The (100) surface of tetragonal Fe₂As (film thickness 9.2 Å) was studied in PBE, where its net magnetization equals 1.43 Bohr magnetons per atom.
TiWCr₂C₂ (space group No. 99) was studied in MACE-MPA-0 (machine-learned potential) (remark: without LO-TO splitting), where its highest Γ-point phonon frequency equals 624 cm⁻¹.
Te substituting for Se (4-fold site) in Ti3Se4 (space group P63/m) (1 in 16) was studied in r2SCAN, where its energy of substitution equals 0.91 eV.
Within HSE06@PBE, the (101̄0) surface of ordered Mg₀.₅Cd₀.₅Se (space group No. 186) (film thickness 7.5 Å) is found to have an electron affinity of 4.17 eV.
A neutral vacancy on the In sublattice in chalcopyrite LiInTe₂ (32 atoms/cell) was studied in PBEsol, where its average outward displacement of the defect's nearest neighbors equals -0.509 Å and its maximum host-atom displacement Δr_max equals 2.561 Å.
Within PBEsol, Fe3Ni2 (space group R-3m) is found to have a formation energy of 0.07 eV/atom.
Within PBE, a neutral Ni interstitial in RbNiCl3 (space group P63/mmc) (30-atom cell) is found to have a M_tot per cell of 12 μ_B and a maximum local spin moment of 1.442 μ_B.
2H-ZnS was studied in LDA, where its calculated VBM–CBM gap equals 2.23 eV. When it is measured, the band gap is 3.91 eV (2H, 2 K, gap at Gamma).